Calculated properties

According to PBEsol, Zr₂N (zirconium nitride) (I4₁/amd) has a resistivity at 300 K of a square wire 8 nm wide of 56.9 μΩ cm.
At the r²SCAN level, CrTh₂TiN₆ (chromium thorium titanium nitride) (R3) (remark: without LO-TO splitting) shows a highest zone-center phonon of 855 cm⁻¹.
At the r²SCAN level, Tl2CdSnTe4 (I-42m) shows an electronic permittivity of 11.74.
According to r2SCAN+rVV10, KBeBO₃ (C2/m) has a lowest optical vibration at Γ of 90 cm⁻¹ and a highest vibration at Γ, with the longitudinal shift of 1430 cm⁻¹.
According to r²SCAN, Li3Ca2MgAs3 (R3m) has an electronic permittivity of 7.63.
According to r2SCAN+rVV10, CsSnS₃ (cesium tin sulfide) (P1̄) has a static dielectric constant of 8.6.
At the G0W0@r2SCAN (with r2SCAN's spin-orbit coupling added) level, Mg₂TiGeO₆ (R3) shows a calculated least direct gap by G0W0 with spin-orbit coupling of 5.91 eV and a calculated excess of the least direct gap over the band gap by G0W0 with spin-orbit coupling of 0.06 eV.
According to r²SCAN, BaGa2Si2O8 (C2/c) (remark: without LO-TO splitting) has a highest zone-center phonon of 1081 cm⁻¹.
According to G0W0 with spin-orbit coupling, BaSrNH (P3m1) has a calculated band gap of 2.81 eV.
According to r²SCAN, K2LuInSe4 (R-3m) has a density of 5.14 g/cm³, an energy above competing phases of 28 meV/atom and a cohesive energy of 3.84 eV/atom.
According to PBEsol, intermetallic ThFe₅ (P6/mmm) has a phonon-limited resistivity at 300 K along the best direction of 25.77 μΩ cm, a mean spin polarisation of a current that phonons alone scatter of 2 %, a size of the mean spin polarisation of a current that phonons alone scatter of 2 % and a largest spin polarisation along any direction of a current that phonons alone scatter of 5 %.
According to r²SCAN, Ni₃Si₅P (P3m1) has a magnetic moment of 0.00 μB per atom.
At the r²SCAN level, YRhSi (yttrium rhodium silicide) (Pnma) shows a volume of 18.0 Å³ per atom.
At the phonons at Γ and the response to a field (r2SCAN) level, beta-BeO (temperature: 300, bands: hse06, carriers: holes, doping: 19) shows a static permittivity, as AMSET was given it of 6.8 and a polar phonon's effective energy of 135 meV.
At the r2SCAN with independent particles and HSE06's gap, where absorption reaches 1 per μm level, Nb3O7F (Cmm2) (remark: by direct transitions alone, 1.04 eV above the indirect gap) shows a photon energy at which absorption reaches 1 per μm of 4.48 eV.
At the r2SCAN+rVV10 level, KRh₂As₂ (potassium rhodium arsenide) (I4/mmm) shows a formation energy of -0.69 eV per atom.
According to r²SCAN, Ba2PbSbO6 (Fm-3m) has a density of 7.49 g/cm³, an energy above competing phases of 0 meV/atom, a cohesive energy of 4.81 eV/atom and a states at Fermi level of 0.10 per eV per atom.
At the r2SCAN+rVV10 level, Rb₂Ti₂O₅ (rubidium titanium oxide) (C2/m) shows a magnetic moment of 0.00 μB per atom.
At the r2SCAN+rVV10 level, Tl₂CaHfS₄ (thallium calcium hafnium sulfide) (C2/c) shows a magnetic moment of 0.00 μB per atom.
According to r2SCAN+rVV10, intermetallic Cs₂In₃ (I4/mmm) has a density of 5.15 g/cm³, an energy above competing phases of -30 meV/atom and a cohesive energy of 2.21 eV/atom.
According to r²SCAN, TiNiSb (F-43m) has a density of 7.34 g/cm³, a cohesive energy of 4.51 eV/atom and a states at Fermi level of 0.94 per eV per atom.
According to r²SCAN, MnNiAsP (P3m1) has a largest atomic moment of 3.10 μB, a magnetisation of 0.00 T, a size of the spin polarisation at Fermi level of 0.0 % and a lead of parallel spins over the best other order of -45 meV per magnetic atom.
At the r2SCAN+rVV10 level, 2H β-GaSe shows a density of 5.02 g/cm³, an energy above competing phases of -90 meV/atom and a cohesive energy of 3.54 eV/atom. As measured, it has a density of 5.03 g/cm³ (hexagonal).
According to r2SCAN, of the electrons alone, at long wavelengths, CsPdTlP₂ (cesium palladium thallium phosphide) (Cmcm) has a birefringence of 1.066 and a refractive index of 3.791.